First-principles data

| crystal | symmetry | case | theory | remark | result | experiment |
|---|---|---|---|---|---|---|
| Ce1 Ga1 Zn1 | P6_3/mmc | - | r²SCAN | - | unscreened Drude plasma energy 1.39 eV; lowest volume plasmon energy Ep 12.92 eV; quasi-static Q_LSPR (−ε1/ε2) at 633 nm 0.06; solar absorptivity of the opaque material 46 %; daylight transmittance of a 10 nm film 29 %; average interband dielectric loss factor ε″ over the 800–2500 nm band 42 | - |
| C4 O3 Ti8 | C2/m | - | r²SCAN | - | reflectance at 450 nm 39 %; reflectance at 550 nm 50 %; reflectance at 633 nm 55 %; reflectance at 650 nm 56 % | - |
| InF (indium monofluoride) | P6_3/m | - | HSE | - | calculated minimum direct band gap 1.99 eV; calculated Eg^SOC 1.36 eV | - |
| Ca2 K3 Pa1 Te6 | C2/m | - | r2SCAN+SOC | - | spin splitting of the valence band 0.00 meV; valence-band spin-splitting coefficient α 0.00 eV Å; spin splitting ΔCB 0.00 meV; conduction-band spin-splitting coefficient α 0.00 eV Å | - |
| Al1 Au4 Ti1 | C2/m | - | r²SCAN | - | cell volume per atom 16.6 Å³ per atom | - |
| DyPt2Ge2 | P4/nmm | - | r²SCAN | - | average Bader charge of Dy 1.75 e; average Bader charge of Pt -1.19 e; average Bader charge of Ge 0.32 e | - |
| Bi1 Cl8 K5 | I-4 | - | r2SCAN+rVV10 | - | band center ε_3p − E_VBM of occupied Cl states -1.09 eV | - |
| Sc2IrPt3Sn4 | P-4m2 | - | r²SCAN | - | DOS at the Fermi level (SOC included) 0.56 per eV per atom | - |
| C4 Ni1 Sc3 | Immm | - | r²SCAN | - | σ_abs/V for a small spherical nanoparticle in water at λ = 400–700 nm 16 μm²/μm³; σ_abs/V for a small spherical nanoparticle in water at λ = 700–1350 nm 7.4 μm²/μm³ | - |
| Ba2MgPt4In3 | P-4m2 | - | r²SCAN | - | shortest Pt–In distance 2.71 Å; shortest Mg–Pt distance 2.74 Å; shortest Ba–Pt distance 3.49 Å | - |
| Cs2Ca3F8 | C2/m | - | r²SCAN | - | electron density-of-states effective mass 0.60 m₀; 300 K effective density of conduction-band states NC 1.2e+19 cm^-3; gap to the next-higher conduction band 1.72 eV; hole mass 9.3 m₀; effective hole mass for density of states calculations 11 m₀; effective density of states in the valence band at 300 K 9.4e+20 cm^-3 | - |
| AlC3NH8Cl2 | P-1 | - | r2SCAN+rVV10 | - | electron density-of-states effective mass 1.8 m₀; 300 K effective density of conduction-band states NC 6.3e+19 cm^-3; gap to the next-higher conduction band 0.54 eV; hole mass 4.2 m₀; effective hole mass for density of states calculations 5.9 m₀; effective density of states in the valence band at 300 K 3.6e+20 cm^-3 | - |
| Ir4 La1 Si2 | P4_2/mnm | iridium-193 Mössbauer spectra | r²SCAN | - | δ(Ir) relative to metallic Ir -0.15 mm/s | - |
| Co1 Ge1 Sm1 | Pnma | - | r²SCAN | metallic, and in good metals electrons carry most of the heat | bulk/shear modulus ratio 1.32; longitudinal sound velocity 4.00 km/s; transverse elastic wave velocity vt 2.45 km/s; average sound speed v_avg 2.71 km/s; Debye temperature TD 305 K; minimum lattice thermal conductivity 0.71 W m-1 K-1 | - |
| F6 K1 Tl1 Zn1 | P-31c | - | r²SCAN | - | splitting of the top two valence bands 0.00 eV | - |
| Rh2IrGe4 | C2/m | - | r²SCAN | - | Rh 4d electron count per atom (filled states) 8.4; mean energy of the filled rhodium 4d states measured from the Fermi level -2.80 eV; Ir 5d electron count per atom (filled states) 8.1; mean energy of the filled iridium 5d states measured from the Fermi level -3.29 eV; Ge 4s electron count per atom (filled states) 1.5; mean energy of the filled germanium 4s states measured from the Fermi level -8.68 eV | - |
| Mn2RuTe6 | P-31m | - | r2SCAN+rVV10 | - | log-log slope of magnetic moment versus volume 0.72; incompressibility K 38.5 GPa | - |
| Al2 La3 Si4 | C2/m | - | r²SCAN | - | lightness (L*) 77; CIELAB a* 1; b* 3; CIE 1976 a,b chroma 3 | - |
| B1 O1 Ti3 | Cmcm | - | r²SCAN | - | lightness (L*) 75; CIELAB a* 1; b* 0.00; CIE 1976 a,b chroma 1 | - |
| TiS2 (titanium(IV) sulfide) | R-3m | - | r2SCAN+rVV10 | - | ΔE_hull 27 meV/atom; crystal binding energy relative to isolated atoms 5.18 eV atom⁻¹; calculated density 2.93 g/cc | TiS2 (C6, P-3m1): density 3.27 g/cm³; TiS2 (CdI2 type, P-3m1): cohesive energy 326.2 kcal/mol, or 4.715 eV per atom |
| BaCa2Al9 | R-3m | - | r²SCAN | - | stiffness matrix element C11 100 GPa; stiffness matrix element C12 36.3 GPa; stiffness matrix element C13 36.5 GPa; stiffness matrix element C33 119 GPa; stiffness matrix element C44 36.7 GPa; stiffness matrix element C14 -7.0 GPa | - |
| Br4 Cl3 S1 V3 | Cm | - | r2SCAN+U+rVV10 | - | average QTAIM atomic volume of V 9.8 Å^3; average QTAIM atomic volume of S 27.1 Å^3; average QTAIM atomic volume of Br 31.1 Å^3; average QTAIM atomic volume of Cl 27.9 Å^3 | - |
| Al2 Co1 Hf2 Ir2 Mg1 | P-4m2 | - | r²SCAN | - | average Bader charge of Mg 1.55 e; average Bader charge of Hf 1.51 e; average Bader charge of Co -0.52 e; average Bader charge of Ir -3.50 e; average Bader charge of Al 1.47 e | - |
| TiNi12Si3 | P4/mmm | - | r²SCAN | - | electric field gradient Vzz at Ti 1.03 ×10²¹ V/m²; EFG asymmetry parameter η at the Ti site 0.00; absolute value of eQV_zz/h at the titanium nucleus 6.15 MHz; highest NQR transition frequency for Ti 1.32 MHz | - |